Computed values

r2SCAN meta-GGA predicts that an O atom (bonded to 1 In, 1 Ga and 1 Zn; 3.89 Å from the defect) at an O vacancy holding one H (charge -1; as H on metal; the missing O was bonded to 1 In, 1 Ga and 2 Zn; nearest metals Zn at 1.9 Å, Zn at 2.0 Å, Ga at 2.2 Å, In at 2.2 Å and Ga at 3.4 Å) in amorphous In-Ga-Zn oxide (In:Ga:Zn = 1:4:1) (remark: such values missed their lab check; a learned potential made the glass; metals trap two of the electrons, and in HSE06 such forms are almost never as stable as charge +1; includes a lasting rearrangement of the glass) has a ¹⁷O NMR quadrupolar coupling parameter C_Q of 5.63 MHz and a quadrupolar asymmetry of 0.41. r2SCAN meta-GGA predicts that an H atom (neighbours Ga at 1.57 Å (which has 4 O), In at 2.27 Å (4 O); nearest O at 2.40 and 2.51 Å) at an O vacancy holding one H (charge -1; as H on metal; the missing O was bonded to 1 In, 2 Ga and 1 Zn; nearest metals Ga at 1.8 Å, Ga at 2.2 Å, In at 2.5 Å, Ga at 3.0 Å and Zn at 3.2 Å) in amorphous In-Ga-Zn-O (In:Ga:Zn = 3:2:1) (remark: such values missed their lab check, which had only other elements; a learned potential made the glass; it may ionize in a larger cell; metals trap two of the electrons, and in HSE06 such forms are almost never as stable as charge +1; includes a lasting rearrangement of the glass) has a ²H quadrupole coupling constant C_Q of 0.069 MHz and a quadrupolar asymmetry of 0.03. r2SCAN meta-GGA predicts that an O atom (bonded to 3 In; 3.07 Å from the defect) at an O vacancy holding one H (charge +1; as H on metal; the missing O was bonded to 1 Ga and 3 Zn; nearest metals Zn at 2.0 Å, Zn at 2.2 Å, Ga at 2.3 Å, Zn at 2.7 Å and Zn at 3.3 Å) in amorphous In-Ga-Zn-O (In:Ga:Zn = 2:1:2) (remark: not checked against measurements; a learned potential made the glass; without the cell's charged background, about 0.2 eV higher per unit of positive charge; with the core hole its sign may differ) has an initial-state O 1s core-level binding energy shift relative to the O average in the defect-free film of -0.32 eV and a ΔE$_{B}$(O 1s, initial state) with respect to the same site in the defect-free cell of 0.06 eV. GGA-PBEsol gives a lone Pd ad-atom on Hf(0001) an adatom–Hf bond length (shortest) at the lowest-barrier diffusion transition state of 2.56 angstrom, a Δz from the clean surface's topmost atom, at the saddle point of the hop with the lowest activation energy of 1.89 angstrom and an unsigned Hirshfeld spin moment of the adatom in the transition state for the easiest hop of 0.00 μ_B. r2SCAN+rVV10 gives a shorted capacitor of polar (Pca21) Hf0.5Zr0.5O2 (001) on Ti-ended TiN(111) and under Ta-ended TaN(111) (8 cation planes thick, ordered alloy, rock-salt TiN and rock-salt TaN strained to fit the film, abrupt single-domain model, polarization counted from cubic fluorite, polarized away from the top interface, at the interface that the polarization points toward) (remark: not checked against measurements; an electrode reconstructed; the film became distorted at an interface; the film reconstructed here) an interfacial O–Ti contact density (O in the film, Ti in the electrode) of 22.7 per nm², a d$_{min}$(O_film–Ti_electrode) of 2.09 angstrom, an avg. contact length, film O to electrode Ti of 2.18 angstrom, an interfacial Hf–Ti contact density (Hf in the film, Ti in the electrode) of 12.6 per nm², a d$_{min}$(Hf_film–Ti_electrode) of 2.87 angstrom and an avg. contact length, film Hf to electrode Ti of 3.27 angstrom. rev-vdW-DF2//r2SCAN+rVV10 gives the Al(100) surface carrying 6.3 adsorbed nitrogen atoms per nm², with no termination before adsorption (periodic surface cell, 1.27 nm² in area) (remark: a rebuilt layer, which a real surface needn't reach; r2SCAN+rVV10 missed its lab check on level shifts) a Φ of 3.99 eV and a shift in work function (ΔΦ) caused by the surface modification of -0.45 eV. harmonic transition-state theory on r2SCAN+rVV10//rev-vdW-DF2 gives the loss of one H atom from adsorbed N(CH$_{3}$)$_{2}$ to the Al/Ru-terminated RuAl(110) surface, leaving CH$_{3}$NCH$_{2}$* and H* (remark: the same calculation in rev-vdW-DF2 missed its lab check on barriers; the slab's lower magnetic state isn't used) a log10 of the forward rate constant in s⁻¹ at 200 °C of 11.2, a log10 of the forward rate constant in s⁻¹ at 300 °C of 11.5, a log10 of the forward rate constant in s⁻¹ at 400 °C of 11.7 and a log10 of the reverse rate coefficient in s⁻¹ per surface site at 300 °C, for unit coverages of the reacting species of 2.7. r2SCAN ΔSCF on r2SCAN+rVV10 geometries predicts that a C atom (bonded to 3 H and Si; one of 2 alike) of intact adsorbed SiMe2(NMe2)2 on pristine Cu$_{2}$O (111) facet (θ = 0.81 nm⁻²) (remark: not checked against measurements; another termination may be more stable; the surface is metastable, as it has a lower form) has a C 1s CLS (ref.: C bonded to 3 H and 1 Si in BDMADMS gas) of 0.13 eV, an initial-state shift ΔE$_{init}$(C 1s) relative to C bonded to 3 H and Si in a free SiMe2(NMe2)2 molecule of 1.37 eV and a relaxation part of the C 1s BE shift with respect to C bonded to 3 H and one Si in gas-phase BDMADMS of -1.24 eV. ωB97M-V//ωB97X-D3(BJ) predicts that the gas-phase dissociation MgCp(OSiMe3)⁻ → MgCp + OSiMe3⁻ (remark: not checked against measurements) has a 0 K dissociation energy of 2.25 eV. r2SCAN on HSE06 geometries gives Rh on the In site in bixbyite indium oxide (charge +2, spin 1, on the In site with 6 O at a mean 2.18 Å, about Ci symmetry, nucleus: In with 6 O at 2.10 to 2.39 Å, 3.37 Å from the atom with the most spin, mean of 2 alike) (remark: the isotropic part lacks core polarization) a ¹¹⁵In isotropic hyperfine constant of 4.70 MHz and an axial component of the ¹¹⁵In hyperfine tensor, (A∥ − a$_{iso}$)/2 of 3.20 MHz. harmonic transition-state theory on RPBE//rev-vdW-DF2 predicts that the reaction SiH4* → SiH3* + H* on Mo(110) precovered with 6.2 I per nm² (1.12 nm² cell) (remark: any barrier to entering the layer is left out; the saddle is mainly another motion than the bond's breaking) has a log10 of the probability of reaction per impinging gas molecule at 300 °C, provided the layer does not block it of -9.7. transition-state theory on HSE06-D3(BJ)//r2SCAN+rVV10 with a ωB97M-V cluster correction gives the etch step (*Ge)GeH(OH)2 + HF(g) + H2O(g) → *GeH + GeHF(OH)2(g) + H2O(g) (HF breaking the last Ge-Ge back bond, with H2O as the proton's relay) on Ge(111) with a monolayer of H (one on each outermost Ge atom) (simulation box with 1.25 nm² in-plane area) (remark: r2SCAN+rVV10 missed its lab check on barriers; this method's largest rise lies between other states) a base-10 logarithm of the first-order rate constant in s⁻¹ for reaction of the adsorbed reactant at 25 °C of -15.4, a base-10 logarithm of the first-order rate constant in s⁻¹ for reaction of the adsorbed reactant at 250 °C of -3.2 and a base-10 logarithm of the first-order rate constant in s⁻¹ for reaction of the adsorbed reactant at 600 °C of 3.3.